Computed values

optB88-vdW//rev-vdW-DF2 predicts that the reaction Rh(C2H4)2(acac)* → Rh(C2H4)(acac)* + C2H4* on Rh(211) precovered with 11.2 H per nm² (1.78 nm² cell, acac: acetylacetonate) (remark: the same calculation in rev-vdW-DF2 missed its lab check on clean surfaces' barriers; DFT didn't follow the whole path) has an activation energy (Ea) relative to the adsorbed reactant state of 0.19 eV and an energy of the activated complex relative to the reactant in the gas phase of -1.78 eV.
rev-vdW-DF2 gives the reaction (CH3)2NNH2* → N(CH3)2* + NH2* on Ru(0001) precovered with 4.9 C2H5 per nm² (1.02 nm² cell) (remark: this method missed its lab check on clean surfaces' barriers; the layer has a lower arrangement that the search missed; the barrier may be too high, as the path starts above the reactants' lowest state; the search may have missed a lower arrangement of the layer) an activation energy (Ea) relative to the adsorbed reactant state of 0.73 eV and a ΔEa,app (covered − clean), with gas-phase reference states of 1.29 eV.
rev-vdW-DF2 gives the reaction Ir(acac)(CO)2* → Ir(CH3C(O)CC(CH3)O)(CO)2* + H* on Ir(111) precovered with 5.6 NH per nm² (1.61 nm² cell, acac: acetylacetonate) (remark: this method missed its lab check on clean surfaces' barriers; the layer has a lower arrangement that the search missed; the barrier may be far too high, as the path may not begin at the reactant's lowest pose; the layer rearranges into a higher form than its reference, and a lower one may exist; the search may have missed a lower arrangement of the layer) an activation energy (Ea) relative to the adsorbed reactant state of 1.28 eV and an energy of the activated complex relative to the reactant in the gas phase of -1.12 eV.
r²SCAN+rVV10//rev-vdW-DF2 predicts that HCOOH* → HCO* + OH* on Mo(321) precovered with 10.8 F atoms/nm² (1.11 nm² cell) (remark: the same calculation in rev-vdW-DF2 missed its lab check on clean surfaces' barriers) has an activation energy (Ea) relative to the adsorbed reactant state of 0.39 eV and a ΔEa,app (covered − clean), with gas-phase reference states of 1.36 eV.